stannite Cu2CdSiTe4, Sb_Cd, 1/4 substitution | GGA-PBEsol (remark: doubtful) | cell spin magnetic moment: 0.160 Bohr magnetons | highest spin magnetic moment among all atomic sites: 0.041 Bohr magnetons
TaRuCoZn (space group #216), V_Ru[0], supercell size: 32 atoms | BLYP | DOS within ~0.4 eV of E_F: 0.377 states/eV per atom
BaPt4Si4(100) surface (space group #87), 16.9-Å-thick slab | optPBE-vdW | E_vac − E_F: 4.4 eV
pyrite-type iron ditelluride (space group #205) | GGA-PBEsol | DOS within ~0.4 eV of E_F: 0.977 states/eV per atom
La3Pt2AuIn3 (space group #189) | PET-MAD-S 1.6 (machine-learned potential) | atomic volume: 24 Å³/atom
Li8N2Te (space group #109), As_Te, 1/4 substitution | HSE06 hybrid DFT | theoretical largest E_g near the Fermi energy: 3.247 eV | theoretical HOMO-LUMO gap: 0.000 eV
UPt3(0001) surface (space group #194), 9.9-Å-thick slab | GGA-PBEsol | DOS within ~0.2 eV of E_F: 1.762 states/eV per atom | spin polarisation near the Fermi level: 80.06 % | highest spin magnetic moment among all atomic sites: 1.605 Bohr magnetons
epsilon-Au3In | optB88-vdW (remark: doubtful: it includes the strain energy of another functional's geometry) | formation energy from the elements: -0.1 eV atom⁻¹
Ca2InGaN2 (space group #99), H_i[0], supercell size: 24 atoms | GGA-PBEsol (remark: doubtful) | DOS within ~0.4 eV of E_F: 0.099 states/eV per atom
Ni4Cu4Zn(001) surface (space group #139), 7.1-Å-thick slab | GGA-PBEsol | DOS within ~0.2 eV of E_F: 1.108 states/eV per atom
KClF6(11-20) surface (space group #148), 7.5-Å-thick slab | GGA-PBEsol | E_vac − E_CBM: 5.1 eV
ZrNbSe2Te2 (space group #10), Cl_Te, 1/8 substitution | MACE-MPA-0 (machine-learned potential) (remark: doubtful: it includes the strain energy of another functional's geometry) | substitution energy: -1.3 eV
In4Sn5(010) surface (space group #12), 9.6-Å-thick slab | GGA-PBEsol | surface energy per unit area: 0.5 J m⁻²
HfNb2WN4 (space group #187), N_i[0], supercell size: 32 atoms | AM05 | DOS within ~0.4 eV of E_F: 0.312 states/eV per atom
HfTaSe (space group P4/nmm) | r²SCAN+D3(BJ) | unit cell dimension a: 3.479 Å | unit cell dimension c: 9.782 Å
ilmenite-type lithium metaniobate (space group #148), K_Nb, 1/8 substitution | GGA-PBEsol | average bond length at the dopant site (6 nearest neighbors): 2.686 Å | change in average atomic volume: 5.088 %
Hf3ZrNi4Ga2Sb2 (space group C2) | HSE06 hybrid DFT | mean separation ⟨d⟩ between zirconium and its 10 closest neighbors: 2.823 Å | mean separation ⟨d⟩ between hafnium and its 10 closest neighbors: 2.816 Å
Au2Cu3Zn3 (space group #47), Zn_Au[0], 32-atom cell, μ_i = μ_i(pure element) | N12 (remark: doubtful: it includes the strain energy of another functional's geometry) | formation enthalpy: 0.3 eV
Hf2AlC MAX phase (space group #194) | HSE06 hybrid DFT | theoretical electronic band gap: 0.0 eV
ZrTi3Nb3 (space group P21/m), (010) surface, 11.8 Å film | r2SCAN meta-GGA | E_vac − E_F: 4.4 eV
Mg5CuO6 (space group #12) | r²SCAN+rVV10 | highest spin magnetic moment among all atomic sites: 0.681 Bohr magnetons
Ta2WTiC4 (space group #119) | PET-MAD-S 1.6 (machine-learned potential) | c44: 109.3 GPa | ν_VRH: 0.251 | longitudinal wave velocity of the polycrystalline aggregate: 6.213 km/s | v_t (polycrystal): 3.582 km/s | θ_D from the mean sound velocity: 538.2 K
AgHg2AlSe4 (space group #121) | HSE06 hybrid DFT | theoretical E_g (direct): 0.943 eV
TaNb4(001) surface (space group #87), 8.2-Å-thick slab | PET-MAD-S 1.6 (machine-learned potential) | surface energy per unit area: 2.6 J m⁻²